First-principles data

| Compound | Symmetry | System | Theory | Remark | Result | expt. |
|---|---|---|---|---|---|---|
| WVB$_4$ | Pmmm, no. 47 | +1% uniaxial strain along [100] | MS-PBEl | - | density of states within about 0.2 eV of the Fermi energy 0.405 states/eV per atom | - |
| Au$_2$Zr | Cmmm, no. 65 | - | BEEF-vdW | - | ΔH$_f$ -0.5 eV atom⁻¹ | - |
| B$_4$BiAsSb$_2$ | Amm2, no. 38 | - | evGW0@r2SCAN | - | calculated bandgap 1.0 eV | - |
| bcc Fe | - | -1.6% uniaxial strain along [111] | TPSS | - | net magnetic moment μ 2.2 μB/atom | unstrained Fe (α, bcc, Im-3m): saturation moment per atom 2.21 μB |
| InAu$_4$Sb$_3$ | Cmmm, no. 65 | - | SCAN | - | density of states within about 0.2 eV of the Fermi energy 0.457 states/eV per atom | - |
| Fe$_3$Pd$_2$Co$_2$ | I4mm, no. 107 | - | PET-OMat-S (machine-learned potential) | doubtful: it relaxed to a cell whose proportions differ from the given one's by over 8% | lowest q = 0 optical phonon frequency ν$_{opt}$ (minus sign if imaginary) 86.15 1/cm | - |
| Nb$_2$Sr$_2$O$_7$ | C2/m, no. 12 | - | SCAN+rVV10 | - | harmonic mean of the directional hole effective masses 1.992 mₑ | - |
| InScY$_2$Na$_4$S$_8$ | C2/m, no. 12 | on the lattice of Na4Y2ScInSe8 | HSE06 | - | calculated min. direct gap 2.021 eV | - |
| KLaBaS$_3$ | Cmcm, no. 63 | - | r2SCAN | doubtful: the cell's symmetry or starting geometry may have kept it from a lower structure | density ρ 2.144 g/cm³; ⟨d$_{NN}$⟩ 2.965 angstrom; lattice parameter a 4.426 angstrom; unit cell dimension b 23.94 angstrom; unit-cell edge length c 12.04 angstrom; mean K-site bond distance (CN = 4) 3.135 angstrom | - |
| Lu$_4$AgLi$_3$Se$_8$ | P$\bar{3}$m1, no. 164 | - | r2SCANh | - | onset of the high-absorption region (α ≥ 10/μm) 3.251 eV; R at 589 nm 21.95 %; real refractive index (589 nm) 2.763; extinction coefficient κ (λ = 589 nm) 0.001; real refractive index (193 nm) 2.682; extinction coefficient κ (λ = 193 nm) 1.584 | - |
| Al$_3$Co$_2$Ru | P4/mmm, no. 123 | - | r2SCAN | - | ΔH$_f$ -0.6 eV atom⁻¹ | - |
| Rh$_2$FeS$_4$ | P$\bar{1}$, no. 2 | +2% uniaxial strain along [001], other dimensions held | PBEsol+DMFT | - | calculated bandgap 0.0 eV | - |